* HfTa2VC3 (R3m), neutral Ta vacancy (site 1 of 2), 28-atom cell, from the pure elements: r2SCAN meta-GGA energy of formation 4.07 eV
* MgIn4Ga4 (I4/mmm), (001) surface, 4.7 Å film: HSE06 hybrid DFT E_vac − E_VBM 4.41 eV